When InZrSc₂ in #123 is calculated with r2SCAN (remark: metallic, and in good metals electrons carry most of the heat), the electronic thermal conductivity LσT at 300 K (Wiedemann–Franz) is 17 W m⁻¹ K⁻¹, the Pugh ratio (K/G) is 1.61, the longitudinal wave velocity is 5.05 km s⁻¹, the speed of sound (transverse waves) is 2.94 km s⁻¹, the mean sound velocity v_m is 3.27 km s⁻¹, the T_Debye is 342 K and the lower limit of lattice thermal conductivity is 0.75 W m⁻¹ K⁻¹.
When Pu₂NiKS₄ in #63 is calculated with r2SCAN, the on-site magnetic moment m_Ni is -0.85 Bohr magnetons and the on-site magnetic moment m_Pu is 4.67 Bohr magnetons.
When InAu₃Ba₂Ge₄ in #115 is calculated with r2SCAN, the position of the reflectivity dip is 750 nm and the reflectivity at the dip is 47 %.
When HfY₂P₃ in #139 is calculated with r2SCAN, the plasma frequency ω_p is 4.49 eV, the Fermi velocity v_F (rms) is 8.27 ×10⁵ m/s, the electrical resistivity times electron MFP is 20.8 ×10⁻¹⁶ Ω m², the ħω_p,min is 4.41 eV, the ħω_p (max) is 4.64 eV and the ρ_0λ along the best axis is 20.5 ×10⁻¹⁶ Ω m².
We ran r2SCAN on MgBa₄Na₃ in #123 and found that its average atomic basin volume of sodium from Bader analysis is 43.2 Å3, its average atomic basin volume of barium from Bader analysis is 52.1 Å3 and its average atomic basin volume of magnesium from Bader analysis is 61.1 Å3.
When Sr₂CN₂I₂ in #12 is calculated with r2SCAN+rVV10, the computed minimum direct band gap with spin-orbit coupling is 4.42 eV.
When C₁₃H₂₄N₂O in #13 is calculated with r2SCAN+rVV10, the volume per atom is 8 Å3/atom.
We ran r2SCAN+rVV10 on Au₂Sb₃Xe₂F₁₉ in #2 and found that its occupation n_5p per Xe atom is 5.6, its mean energy of the filled xenon 5p states measured from the valence band edge is -2.27 eV, its occupation n_2p per F atom is 5.6 and its mean energy of the filled fluorine 2p states measured from the valence band edge is -3.53 eV.